compound  case  functional  remark  core-level Zn 2p3/2 binding-energy shift (relative to the substrate's own line) [eV]  initial-state part of the Zn 2p3/2 shift (relative to the substrate's own line) [eV]  final-state (screening) part of the Zn 2p3/2 shift (relative to the substrate's own line) [eV]
amorphous InGaZnO4 surface with OH at an areal density of 6.9 nm⁻²  Zn atom (in C2H5Zn; bonded to C, and to 2 O of the surface) of the adsorbed product of the step O-H* + ZnEt2 → O-ZnEt* + C2H6, coverage 0.86 × 10¹⁴ cm⁻²  r2SCAN ΔSCF on r2SCAN+rVV10 geometries  its lab check passed, but had no case like this; one small patch, and a learned potential made the glass; the surface is metastable, as it has a lower form; the product may have lower forms  1.03  1.02  0.01
fluorinated wurtzite ZnO(10-10), with 11.9 F per nm²  surface Zn atom (bonded to 3 F and O, and to Cl of the adsorbate; 1.4 Å below the adsorbate-free surface's top heavy atom; Zn-F 1.93 to 2.13 Å, Zn-O 2.05 Å, Zn-adsorbate Cl 2.30 Å) beside reacted HfCl4 (split into Cl3Hf (on F, O and Zn) and Cl (on Zn)), coverage 0.75 × 10¹⁴ cm⁻²  r2SCAN ΔSCF on r2SCAN+rVV10 geometries  its lab check passed, but had no case like this; the surface is metastable, as it has a lower form; other products may be lower  1.08  0.42  0.66